Formula, Symmetry, System, Theory, Remark, Result
"SiO2(101) (α-cristobalite, 4.9 single silanols/nm²)", -, "band of the Si-O stretch of OH bonded to Si (the lower in wavenumber of 2 such; one mode per cell) at the reacting site after the step O-H* + Mo(NtBu)2(NMe2)2 → O-Mo(NtBu)2(NMe2)* + HNMe2, 1.6 nm² surface cell", PBEsol, such values missed their lab check in r2SCAN+rVV10; the product may have lower forms, harmonic frequency 887 cm⁻¹
α-aluminium oxide, "R-3c, #167", "pair made of a Hf-for-Al substitution and an O interstitial, charge -1, C1 symmetry, local vibrational mode: the 2nd highest of 3, mostly of atoms other than the defect's O", r²SCAN, "its lab check passed, but had no case like this", harmonic vibrational frequency 946 cm⁻¹; vibrational wavenumber in the harmonic approximation using a cell with 80 sites and a single k point 954 cm⁻¹; harmonic frequency ω with the defect oxygen atom labeled as ¹⁸O instead of ¹⁶O 944 cm⁻¹
hydroxylated hexagonal La2O3(0001) at a coverage of 10.0 OH per nm², -, "band of the bend of OH bonded to Hf and two La (the higher in wavenumber of 2 such; one mode per cell) at the reacting site after the step O-H* + O-HfCl3* → (O)2HfCl2* + HCl (earlier: HfCl4 binds at O-H and loses Cl as HCl), 1.2 nm² surface cell", rev-vdW-DF2, such values missed their lab check in r2SCAN+rVV10; one of several forms of this termination; the product may have lower forms, harmonic frequency 699 cm⁻¹
zincblende indium(III) phosphide, "F-43m, #216", "pair made of a Si-for-In substitution and a P vacancy, charge 0, Cs symmetry, local vibrational mode: the 6th highest of 6, in a phonon gap", r²SCAN, "its lab check passed, but had no case like this", harmonic vibrational frequency 189 cm⁻¹; harmonic frequency with the defect's ²⁸Si replaced by ³⁰Si 188 cm⁻¹
ferroelectric orthorhombic hafnium dioxide, -, "pair made of a C-for-O substitution and a F-for-O substitution, charge +1, at a 3-fold site of O, C1 symmetry, local vibrational mode: the only one, an asymmetric Hf-C-Hf stretch", RPBE at r2SCAN's lattice, "its lab check passed, but had no case like this; the structure may be metastable in r2SCAN; may lie within the host's longitudinal optical band", vibrational wavenumber in the harmonic approximation using a cell with 96 sites and a single k point 828 cm⁻¹
4H-carborundum, -, "Mg-for-Si substitution, 4H polytype, charge +1, C3v symmetry, local vibrational mode: the 3rd highest of 3, mostly of atoms other than the defect's Mg, in a phonon gap", r²SCAN, "its lab check passed, but had no case like this", harmonic vibrational frequency 647 cm⁻¹; vibrational frequency in the harmonic approximation with magnesium-26 rather than magnesium-24 in the defect center 646 cm⁻¹
"AlN(10-10), with one OH on each top Al and one H on each top N", -, "band of the O-H stretch of weakly hydrogen-bonded OH bonded to Al and Mo (one mode per cell) at the reacting site after the step O-H* + MoO2Cl2 → O-MoO2Cl* + HCl, 0.9 nm² cell", PBEsol, the product may have lower forms, harmonic frequency 3559 cm⁻¹
cubic yttrium(III) oxide, "Ia-3, #206", "pair made of a Si-for-Y substitution and H in an interstitial position, charge +2, C1 symmetry, local vibrational mode: the 4th highest of 7, mainly a stretch of O-Si", r²SCAN, "its lab check passed, but had no case like this", harmonic vibrational frequency 796 cm⁻¹; harmonic frequency with the defect's ²⁸Si replaced by ³⁰Si 785 cm⁻¹; harmonic vibrational frequency with ¹⁸O substituted for ¹⁶O at an O site 1.68 Å from the defect Si atom 784 cm⁻¹